When a stack of α-In2Se3 (fourfold side down), α-In2Se3 (fourfold side down) and α-In2Se3 (fourfold side up) (bottom to top) in AbBcA BaAcB AcBbA stacking (sites lettered from the bottom, anions in capitals) is calculated with rev-vdW-DF2 with spin-orbit coupling (remark: not checked against measurements; rough, as the gap is nearly or fully closed), the change in average atomic-site electrostatic potential from layer 1 to layer 2 (numbered from the bottom up) is -751.4 mV and the change in average atomic-site electrostatic potential from layer 2 to layer 3 (numbered from the bottom up) is 82.4 mV.
We ran transition-state theory on optB88-vdW//r²SCAN+rVV10 on tetrakis(dimethylamido)molybdenum adsorbed on bare Mo(110) surface (1.12 nm² cell, gas at 10 Pa) (remark: not checked against measurements; the adsorbed molecule has a nearly broken bond) and found that its log₁₀ of the equilibrium fractional surface coverage of the undissociated molecule at 250 °C, reactions excluded is 0.0.
When Ru on Zr's site in amorphous Ru50Zr50 (mean over sites) is calculated with r2SCAN (remark: not checked against measurements; a learned potential made the glass; only 1 site gave a value; sites were chosen for an easy hop of the host's atom), the impurity–vacancy binding energy with a neighboring V_Zr (positive values mean attraction) is -0.16 eV and the E_m into a neighbouring V_Zr is 0.62 eV.
We ran ωB97X-D3(BJ) on gas-phase abstraction from MoO2Cl2 by SiH3 to form MoO2Cl and SiH3Cl and found that its entropy change of the reaction at 298 K and 1 bar is 17.4 J/(mol K) and its change in zero-point energy on reaction is 7.1 kJ/mol.